First-principles data

crystal  space group  case  functional  remark  result
amorphous Ga<sub>2</sub>O<sub>3</sub>  -  Ga atom (bonded to 4 O; 2.39 Å from the defect) at an O vacancy holding two H (charge +2; as one H on metal and a hydroxyl; the missing O was bonded to 3 Ga; nearest metals Ga at 1.7 Å, Ga at 2.1 Å, Ga at 2.9 Å, Ga at 3.3 Å and Ga at 3.4 Å)  LAK on r2SCAN geometries  such values missed their lab check; a learned potential made the glass  ⁷¹Ga quadrupolar coupling constant C_Q 32.1 MHz
Co  Fm-3m, No. 225  close-packed step with a triangular microfacet (type B) between (111) terraces, obtained from the unreconstructed stepped (221) surface with single-layer steps and 7.1 Å terraces  RPBE on rescaled PBEsol geometries  such dipoles came out smaller than the few measured ones  step-edge dipole p<sub>step</sub> per unit cell along the step (positive if the work function drops) 0.201 D
CuCl (bulk)  F-43m  etch reaction CuCl(s) + CO(g) → CuCl(CO)(g)  rev-vdW-DF2//r2SCAN+rVV10  only r2SCAN+rVV10 has a lab check's verdict  overall reaction energy per atom removed 0.08 eV
the reaction Si3H8* → SiH3SiHSiH3* + H* on Si-terminated MnP-type RhSi(011) (axes b < a < c) precovered with 12.6 Si per nm²  -  1.58 nm² cell  rev-vdW-DF2  not checked against measurements; the search may have missed a lower arrangement of the layer  ΔE<sub>rxn</sub> (species adsorbed separately) -0.82 eV